Simulation summary

tetragonal Mg2Ni5B2As (space group No. 127) by r²SCAN → plasma frequency ω_p 3.60 eV, root-mean-square Fermi velocity 3.45 ×10⁵ m/s, ρλ 13.9 ×10⁻¹⁶ Ω m², lowest plasma frequency ω_p 3.06 eV, ħω_p (max) 4.49 eV, best-axis ρλ 9.82 ×10⁻¹⁶ Ω m²